r²SCAN predicts that La₂ZnSi (space group Imm2, no. 44) has a La 5d projected DOS at the Fermi level (states/eV per La atom) of 0.61, a La 4f projected DOS at the Fermi level (states/eV per La atom) of 0.096, a Zn 3d projected DOS at the Fermi level (states/eV per Zn atom) of 0.011 and a Si 3p projected DOS at the Fermi level (states/eV per Si atom) of 0.22.
r²SCAN predicts that CsCl-type TiFe has a Ti 3d projected DOS at the Fermi level (states/eV per Ti atom) of 0.18 and a Fe 3d projected DOS at the Fermi level (states/eV per Fe atom) of 0.11.